{"formula": "CaCu2O3", "sg": "Pmmn", "case": "(100) surface, 8.1 Å film", "xc": "DFT-PBEsol", "CBM depth below vacuum [eV]": 3.9}
{"formula": "ordered ZnP0.5Sb1.5", "sg": "Cmc21, orthorhombic", "xc": "PET-OMAD-S (machine-learned potential)", "formation enthalpy [eV atom⁻¹]": 0.1}